First-principles data

formula, space group, case, theory, remark, WF [eV]
orthorhombic Au3Sn2 (0 1 0) surface, Fdd2, 10.4 Å thick film, r2SCAN, -, 4.40
Sc3As2S, -, "(10-10) thin film, ≈10-Å-thick layer, film plane {211} in the underlying cubic frame, outermost Sc exchanged for Bi", PBEsol, doubtful, 4.27
tetragonal CrIr2Rh (1 0 0) surface, I-4m2, 7.5 Å thick film, MS0, -, 5.03
NbSe4, P4/mcc, "(100) surface, 11.8 Å film", mBEEF, -, 5.60
tetragonal ZrCd (1 1 0) surface, P4/nmm, 6.5 Å thick film, r2SCAN+rVV10, -, 3.79
MoCr4, I4/m, "(100) surface, 6.5 Å film", r2SCAN+rVV10, -, 4.55
orthorhombic MgPd2As (0 0 1) surface, Pnma, 8.4 Å thick film, HSE06, -, 4.61
trigonal Au5In2Sb2 (11-20) surface, P-3m1, 6.1 Å thick film, r2SCAN, doubtful: the cell's symmetry or starting geometry may have kept it from a lower structure, 4.68
Co4PdAl5, P4/mmm, "(101) surface, 8.3 Å film", r2SCAN+rVV10, -, 4.23
AuBi, -, "(110) thin film, roughly 10 Å in thickness, outermost Au sites occupied by Cu", HISS+SOC, -, 4.13
tetragonal Sc4Zr5 (1 1 0) surface, I4/mmm, 13.5 Å thick film, WC, -, 3.31
rhombohedral Nb2WTiC4 (11-20) surface, R3m, 4.6 Å thick film, r2SCAN, -, 4.10
hexagonal ScAuIn (10-10) surface, P63/mmc, 12.4 Å thick film, r2SCAN+D3(BJ)-ATM, -, 3.06
Au3SbBi2, -, "(100) film, about 14 Å thick ({11-20} on the underlying hexagonal axes), with Pb for the outermost Bi", v2-sregTM, -, 4.03
trigonal TiCo2P2 (11-20) surface, P-3m1, 7.2 Å thick film, PBEsol, -, 4.65
tetragonal SrCuNiP2 (1 0 0) surface, I-4m2, 12.0 Å thick film, PBEsol, -, 3.50
tetragonal MgCo2B2 (1 0 0) surface, I4/mmm, 5.1 Å thick film, PBEsol, -, 4.63
Sc5HfN4, -, "(100) thin film, around 13 Å in thickness, indices relative to the ordered structure's axes, outermost Sc exchanged for Bi", v2-sregTM, -, 3.83
hexagonal indium bismuthide (11-20) surface, P-6m2, 5.1 Å thick film, optPBE-vdW, -, 3.80
tetragonal ordered W0.75Mo0.25 (1 0 0) surface, I4/mmm, 11.1 Å thick film, HSE12s, -, 4.79
hexagonal Hf3IrAl3Si2 (10-10) surface, P-62m, 11.3 Å thick film, optB88-vdW, -, 3.89
orthorhombic MnGaB (1 1 0) surface, Cmmm, 5.5 Å thick film, r2SCAN, "doubtful: the cells may be in different spin or electronic states, so their differences needn't come from the stated change", 4.56
tetragonal MnFe2Ni3 (1 0 0) surface, P4/nmm, 7.0 Å thick film, PBEsol, -, 4.63
tetragonal TaGa2Al (1 0 0) surface, I4/mmm, 11.4 Å thick film, HSE03, -, 4.29
hexagonal TiVMo2N4 (11-20) surface, P-6m2, 7.0 Å thick film, HSE06, -, 3.95
Mo2VSe5Te, -, two-dimensional (2D) nanosheet, PBEsol, doubtful, 5.38
CaMgAu2, P4/mmm, "(110) surface, 4.8 Å film", PBEsol, -, 3.23
tetragonal CaCo2SiP (1 0 0) surface, I4mm, 7.6 Å thick film, LDA, -, 4.36
monoclinic La4Bi2AsN2 (0 1 0) surface, C2/m, 6.2 Å thick film, r2SCAN, -, 2.66
tetragonal VW2Si6 (1 1 0) surface, I4/mmm, 6.7 Å thick film, r2SCAN, -, 4.26
MoAs, P-6m2, "(11-20) surface, 10.0 Å film", r2SCAN, -, 4.66
LaRuFeP2, I-4m2, "(100) surface, 5.9 Å film", HSE06, -, 4.24